Computed values

* Rh2AsTe (space group P4mm): r²SCAN+rVV10 Rh 4d partial density of states at the Fermi level per eV per Rh atom 0.30, As 4s partial density of states at the Fermi level per eV per As atom 0.002, As 4p partial density of states at the Fermi level per eV per As atom 0.24, Te 5s partial density of states at the Fermi level per eV per Te atom 0.004, Te 5p partial density of states at the Fermi level per eV per Te atom 0.35
* BiAlTaO6 (space group P312): r²SCAN Bi 6s partial density of states at the Fermi level per eV per Bi atom 0.62, Bi 6p partial density of states at the Fermi level per eV per Bi atom 0.019, Al 3p partial density of states at the Fermi level per eV per Al atom 0.034, Ta 5d partial density of states at the Fermi level per eV per Ta atom 0.12, O 2p partial density of states at the Fermi level per eV per O atom 0.32
* Sr2AgZn3 (space group Imm2): r²SCAN Sr 4d partial density of states at the Fermi level per eV per Sr atom 0.95, Ag 4d partial density of states at the Fermi level per eV per Ag atom 0.040, Zn 3d partial density of states at the Fermi level per eV per Zn atom 0.006
* L12 Pt3Ga: r²SCAN Pt 5d partial density of states at the Fermi level per eV per Pt atom 0.78, Ga 4s partial density of states at the Fermi level per eV per Ga atom 0.14, Ga 4p partial density of states at the Fermi level per eV per Ga atom 0.13
* SrCu4BiP2 (space group P4/mmm): r²SCAN Sr 4d partial density of states at the Fermi level per eV per Sr atom 0.12, Cu 3d partial density of states at the Fermi level per eV per Cu atom 0.14, Bi 6s partial density of states at the Fermi level per eV per Bi atom 0.025, Bi 6p partial density of states at the Fermi level per eV per Bi atom 0.63, P 3p partial density of states at the Fermi level per eV per P atom 0.41
* TiNb5C5 (space group C2/m): r²SCAN Ti 3d partial density of states at the Fermi level per eV per Ti atom 0.33, Nb 4d partial density of states at the Fermi level per eV per Nb atom 0.53, C 2p partial density of states at the Fermi level per eV per C atom 0.12
* Ti3Pt3Al2 (space group P63/mcm): r²SCAN Ti 3d partial density of states at the Fermi level per eV per Ti atom 0.77, Pt 5d partial density of states at the Fermi level per eV per Pt atom 0.15, Al 3p partial density of states at the Fermi level per eV per Al atom 0.28
* Ag4GeP10 (space group R3m): r²SCAN Ag 4d partial density of states at the Fermi level per eV per Ag atom 0.031, Ge 4s partial density of states at the Fermi level per eV per Ge atom 0.038, Ge 4p partial density of states at the Fermi level per eV per Ge atom 0.053, P 3p partial density of states at the Fermi level per eV per P atom 0.055